DFT results

Ru2FeAl (Fm-3m), -1.6% biaxial strain in the (110) plane
functional: MACE-MPA-0 (machine-learned potential)
remark: not the ground state
energy relative to the unstrained cell: 9.743 meV/atom
mean in-plane stress, positive in tension: -7.488 GPa

NpNi₂Si₂ (I4/mmm), +2.25% biaxial strain in the (110) plane
functional: r²SCAN
remark: doubtful
energy relative to the unstrained cell: -11.04 meV/atom
mean in-plane stress, positive in tension: 3.403 GPa

NaTiSe₄ (P2₁/c), +1% biaxial strain in the (010) plane
functional: LDA
energy relative to the unstrained cell: 0.930 meV/atom
mean in-plane stress, positive in tension: 0.642 GPa

Zr₂Nb₂Ge₃ (C2/m), +2.25% biaxial strain in the (001) plane, other dimensions held
functional: SevenNet-0 (machine-learned potential)
energy relative to the unstrained cell: 16.60 meV/atom
mean in-plane stress, positive in tension: 6.022 GPa

sodium octafluorotantalate (Na₃TaF₈) (C2/c), +1% biaxial strain in the (100) plane
functional: GGA-PBEsol
energy relative to the unstrained cell: 0.174 meV/atom
mean in-plane stress, positive in tension: 0.667 GPa

Pt₃AgCu₄ (Pmm2), -3% uniaxial strain along [010]
functional: r²SCAN
remark: doubtful
energy relative to the unstrained cell: 2.228 meV/atom

CuBS₂ (P2₁), +0.75% uniaxial strain along [001]
functional: r²SCAN
energy relative to the unstrained cell: 0.241 meV/atom
uniaxial stress, positive in tension: 0.768 GPa

Au₄AgCuAl₂ (R3̄m), +4.5% shear strain between [11-20] and [1-100]
functional: MACE-MPA-0 (machine-learned potential)
energy relative to the unstrained cell: 2.962 meV/atom
shear stress: 1.286 GPa

Ga2Te5 (I4/m), +3% uniaxial strain along [100], other dimensions held
functional: r²SCAN
energy relative to the unstrained cell: 3.254 meV/atom
uniaxial stress, positive in tension: 1.111 GPa

Nb₃CoNi₂Si₃ (P3m1), -1% biaxial strain in the (0001) plane
functional: r²SCAN
energy relative to the unstrained cell: 2.920 meV/atom
mean in-plane stress, positive in tension: -2.885 GPa

rhombohedral lanthanum aluminum oxide, +1% biaxial strain in the (10-10) plane
functional: PET-OMat-S (machine-learned potential)
energy relative to the unstrained cell: 1.341 meV/atom
mean in-plane stress, positive in tension: 2.920 GPa

Cu4ZnCdSn2S8 (C2), -2% biaxial strain in the (001) plane
functional: PET-OMat-S (machine-learned potential)
energy relative to the unstrained cell: 6.044 meV/atom
mean in-plane stress, positive in tension: -2.277 GPa

Cd₄ZnS₅ (I4̄m2), -1.6% biaxial strain in the (001) plane
functional: LDA
energy relative to the unstrained cell: 2.294 meV/atom
mean in-plane stress, positive in tension: -0.965 GPa

Mn₄Ni₅ (I4/mmm), +1.5% biaxial strain in the (001) plane
functional: MEAM (force field)
remark: not the ground state
energy relative to the unstrained cell: 2.924 meV/atom
mean in-plane stress, positive in tension: 2.619 GPa

In₃Al₄AsBi₆ (R3m), +1.6% uniaxial strain along [0001], other dimensions held
functional: r²SCAN
energy relative to the unstrained cell: 2.193 meV/atom
uniaxial stress, positive in tension: 1.316 GPa

Zr₂NiS₄ (Cm), -4.5% uniaxial strain along [010]
functional: GGA-PBEsol
energy relative to the unstrained cell: 19.09 meV/atom
uniaxial stress, positive in tension: -7.314 GPa

NaAgBaFeV₂O₈ (P3m1), +2% biaxial strain in the (0001) plane
functional: r²SCAN
energy relative to the unstrained cell: 5.882 meV/atom
mean in-plane stress, positive in tension: 3.839 GPa

MgRh₄Al₃ (Cmmm), +1% biaxial strain in the (001) plane
functional: PET-OMAD-S (machine-learned potential)
energy relative to the unstrained cell: 2.614 meV/atom
mean in-plane stress, positive in tension: 3.094 GPa

MgIn₂HfO₆ (R3̄), -0.5% uniaxial strain along [1-100]
functional: PET-MAD-S 1.6 (machine-learned potential)
energy relative to the unstrained cell: 0.220 meV/atom
uniaxial stress, positive in tension: -1.088 GPa

Rb₄TeSSe₄ (Cm), +1.6% biaxial strain in the (100) plane
functional: MACE-MPA-0 (machine-learned potential)
energy relative to the unstrained cell: 1.123 meV/atom
mean in-plane stress, positive in tension: 0.292 GPa

Al₂BAs₃ (Imm2), +1.5% shear strain between [001] and [100]
functional: LDA
energy relative to the unstrained cell: 0.912 meV/atom
shear stress: 1.010 GPa

Ta₂W₉Mo (P3̄m1), +1.6% biaxial strain in the (11-20) plane, other dimensions held
functional: EAM (force field)
energy relative to the unstrained cell: 16.12 meV/atom
mean in-plane stress, positive in tension: 9.605 GPa

Al₅BNP₃As₂ (Pm), -1% biaxial strain in the (100) plane
functional: r²SCAN
energy relative to the unstrained cell: 2.328 meV/atom
mean in-plane stress, positive in tension: -2.094 GPa

Co₄P₄Se₃S (R3), +1% biaxial strain in the (11-20) plane
functional: PET-OMAD-S (machine-learned potential)
energy relative to the unstrained cell: 2.747 meV/atom
mean in-plane stress, positive in tension: 3.150 GPa

W2Mo2Ni (P1), +1.5% biaxial strain in the (001) plane, other dimensions held
functional: EAM (force field)
energy relative to the unstrained cell: 11.70 meV/atom
mean in-plane stress, positive in tension: 8.033 GPa

CdZnGeSe₄ (I4̄), -4.5% biaxial strain in the (001) plane, other dimensions held
functional: r²SCAN
energy relative to the unstrained cell: 40.05 meV/atom
mean in-plane stress, positive in tension: -6.164 GPa

wurtzite ZnSe (P63mc), +3% uniaxial strain along [11-20]
functional: PET-MAD-S 1.6 (machine-learned potential)
energy relative to the unstrained cell: 4.741 meV/atom
uniaxial stress, positive in tension: 2.252 GPa

antifluorite Mg2Ge (Fm-3m), -1% biaxial strain in the (111) plane
functional: vdW-DF2
energy relative to the unstrained cell: 1.577 meV/atom
mean in-plane stress, positive in tension: -1.099 GPa

CuVO₃ (Im3̄), -3% biaxial strain in the (001) plane
functional: SevenNet-l3i5 (machine-learned potential)
energy relative to the unstrained cell: 14.47 meV/atom
mean in-plane stress, positive in tension: -9.598 GPa

Ba₃NiRu₂Ir₃As₆ (F222), +1.2% biaxial strain in the (100) plane
functional: MACE-MPA-0 (machine-learned potential)
energy relative to the unstrained cell: 2.622 meV/atom
mean in-plane stress, positive in tension: 1.579 GPa

2H-CuAlO2 (P63/mmc), +1.5% biaxial strain in the (10-10) plane, other dimensions held
functional: SevenNet-0 (machine-learned potential)
energy relative to the unstrained cell: 6.873 meV/atom
mean in-plane stress, positive in tension: 6.935 GPa

AgFeSnSe₄ (Imma), +2% biaxial strain in the (001) plane, other dimensions held
functional: SevenNet-0 (machine-learned potential)
energy relative to the unstrained cell: 6.665 meV/atom
mean in-plane stress, positive in tension: 2.189 GPa